Calculations on CaPd3O7 (space group R-3) with HSE06 yield a calculated lowest direct bandgap of 2.71 eV.

Calculations on AgCu2Ga3O6 (space group C2/m) with HSE06 yield a calculated lowest direct bandgap of 2.27 eV, a bandgap calculated with spin–orbit coupling (SOC) of 2.24 eV, a D_calc of 6.59 g/cm3 and a signed distance to the hull of all other phases (positive above) of 42 meV atom⁻¹.

Calculations on BaCa2H6 (space group P4/nmm) with r2SCAN yield a calculated lowest direct bandgap of 1.58 eV.

Calculations on MoB2O6 (space group P-1) with r2SCAN yield a calculated lowest direct bandgap of 2.33 eV.

With HSE06, we obtain for CsZr2N3 (space group I4/mmm) a calculated lowest direct bandgap of 1.90 eV.

With HSE06, we obtain for IrSiP (space group Pmn2_1) a calculated lowest direct bandgap of 1.15 eV and a bandgap calculated with spin–orbit coupling (SOC) of 0.43 eV.

With HSE06, we obtain for α-eucryptite (LiAlSiO4) (space group R3) a calculated lowest direct bandgap of 7.14 eV.

With HSE06, we obtain for NiTh2S4 (space group P2_1) a calculated lowest direct bandgap of 1.66 eV and a bandgap calculated with spin–orbit coupling (SOC) of 1.63 eV.

With HSE06, we obtain for Ca6GeO8 (space group Fm-3m) a calculated lowest direct bandgap of 4.38 eV.

Calculations on K2Li2BaNiAs2S2 (space group Pmma) with r²SCANh yield a calculated lowest direct bandgap of 1.17 eV, a bandgap calculated with spin–orbit coupling (SOC) of 1.15 eV, a D_calc of 3.53 g/cm3 and a signed distance to the hull of all other phases (positive above) of 51 meV atom⁻¹.

With HSE06, we obtain for OsSbP (space group Pmn21) a calculated lowest direct bandgap of 1.63 eV and a bandgap calculated with spin–orbit coupling (SOC) of 0.86 eV.

With HSE06, we obtain for BeCO3 (space group P4_122) a calculated lowest direct bandgap of 8.26 eV.